Crystal  Symmetry  System  Theory  DOS within ~0.2 eV of EF [states/eV per atom]
VWTaC3  P3m1  (11-20) surface, 9.2 Å film  HISS+SOC  0.202
P2SbSn4  R-3m, rhombohedral  -  HISS  0.271